Formula  Space group  System  Theory  Result
ordered Ba0.5Sr0.5CuGa  P-3m1, No. 164  -  LDA+SOC  electronic density of states near the Fermi level (within about 0.2 eV) 0.940 states/eV per atom
Pt7Ni  Fm-3m, No. 225  (001) biaxial strain, ε∥ = +2%, ε⊥ = 0  r²SCAN  electronic density of states near the Fermi level (within about 0.2 eV) 1.383 states/eV per atom; electron spin polarization in an energy window around EF -36.12 %; maximum spin magnetic moment on a single atom 1.168 μB; E_strain 19.04 meV per atom; mean in-plane stress σ∥ (positive = tensile) 9.834 GPa
MnCo3Ga4  P4/mmm, No. 123  ε_[001] = +1%, uniaxial  GGA-PBEsol  electronic density of states near the Fermi level (within about 0.2 eV) 0.425 states/eV per atom; electron spin polarization in an energy window around EF -3.35 %; maximum spin magnetic moment on a single atom 2.396 μB; E_strain 0.233 meV per atom; applied uniaxial stress (σ > 0 for tension) 0.774 GPa
Zr2Si  I4/mcm, No. 140  -  GGA-PBEsol  electronic density of states near the Fermi level (within about 0.2 eV) 0.512 states/eV per atom
NbIrCuAl  F-43m  on the lattice of NbCoCuAl  DFT-LDA  electronic density of states near the Fermi level (within about 0.2 eV) 0.299 states/eV per atom; mean Fermi velocity ⟨vF⟩ 2.086 10⁵ m/s
TiSnTaS6  P3m1, No. 156  -  r2SCAN+D3(BJ)  electronic density of states near the Fermi level (within about 0.2 eV) 0.305 states/eV per atom; modulus of rigidity (Hill average) 28.16 GPa; Young's modulus E in the Hill approximation 69.22 GPa; elastic stiffness c11 156.2 GPa; elastic stiffness c12 37.38 GPa; elastic stiffness c13 10.71 GPa
Mn4GaAl  Cmmm  -3.6% biaxial strain in the (001) plane, other dimensions held  r²SCAN  electronic density of states near the Fermi level (within about 0.2 eV) 0.895 states/eV per atom; E_strain 55.64 meV per atom; mean in-plane stress σ∥ (positive = tensile) -24.26 GPa
TiNbCr4  F-43m  -  HSE  electronic density of states near the Fermi level (within about 0.2 eV) 0.408 states/eV per atom
Y2GaAlC  P4/mmm, No. 123  -  r²SCAN  electronic density of states near the Fermi level (within about 0.2 eV) 0.226 states/eV per atom
TaRuIrAl  Pmmm, No. 47  -  SCAN+rVV10  electronic density of states near the Fermi level (within about 0.2 eV) 0.427 states/eV per atom; mean Fermi velocity ⟨vF⟩ 5.319 10⁵ m/s
YTi2  R-3m  -  GGA-PBEsol  electronic density of states near the Fermi level (within about 0.2 eV) 1.399 states/eV per atom; mean Fermi velocity ⟨vF⟩ 2.415 10⁵ m/s; modulus of rigidity (Hill average) 28.23 GPa; Young's modulus E in the Hill approximation 75.20 GPa; elastic stiffness c11 108.1 GPa; elastic stiffness c12 72.78 GPa
Y3C  Immm  -  rev-vdW-DF2  electronic density of states near the Fermi level (within about 0.2 eV) 1.274 states/eV per atom; mean Fermi velocity ⟨vF⟩ 2.116 10⁵ m/s